[optB88-vdW//rev-vdW-DF2] Ti(cyclo[CCHCHCHCHCH]) adsorbed on Al-terminated γ-TiAl(110) (remark: the same calculation in rev-vdW-DF2 missed its lab check): E_f [reference phases: Ti(s), CH4(g), H2(g)] = 5.38 eV
[rev-vdW-DF2] O-precovered Ru(0001) (9.8 O per nm²) with adsorbed CCHCHC, cell cross-section 1.02 nm^2 (remark: this method missed its lab check on clean surfaces): E_form using CH4 gas and H2 gas as references = 4.89 eV, change in adsorption energy relative to the clean surface (positive = weaker binding) = 1.51 eV
[RPBE//rev-vdW-DF2] CF3CO* on Rh(111) (remark: the same calculation in rev-vdW-DF2 missed its lab check): formation energy (gas-phase reference states: H2O, CH4, HF, H2) = 5.10 eV
[optB88-vdW//rev-vdW-DF2] BNB* on Mo(110) (remark: the same calculation in rev-vdW-DF2 missed its lab check): E_form (ref. BH3(g), NH3(g), H2(g)) = -3.27 eV
[optB88-vdW//rev-vdW-DF2] C-precovered Ir(111) (3.9 C per nm²) with adsorbed CH2CH, cell cross-section 1.03 nm^2 (remark: the same calculation in rev-vdW-DF2 missed its lab check on clean surfaces; the search may have missed a lower arrangement of the layer): E_form using CH4 gas and H2 gas as references = 1.73 eV
[HISS] interstitial H near the interface of amorphous Al2O3 on β-Ga2O3(-201), 0.0 Å into the β-Ga2O3 from interface 2, bonded to 1 O at charge +1, bonded to 1 Ga at charge -1, Fermi level at the VBM of β-Ga2O3, against H2 molecules (remark: one site in one model; its depth differs with its charge; not checked against measurements): E^f (q = -1) = 5.22 eV
[DD-PBE0] molecular N2 at an interstitial site in a-InGaZnO4 generated with a cooling rate of 3 K/ps, at a site beside a void where it rests at charge 0 as an N2 molecule, with N bonded to Zn at 2.18 Å, and N bonded to In at 2.42 Å, Fermi level at the conduction band minimum, against N2 gas (remark: a learned potential made the glass; not checked against measurements; without dispersion; one site in one model): defect formation energy E^f[X^q] for q = 0 = 1.51 eV
[rev-vdW-DF2] SiN adsorbed on Al-terminated θ-CuAl2(001) (remark: this method missed its lab check): E_form (ref. NH3(g), SiH4(g), H2(g)) = -0.25 eV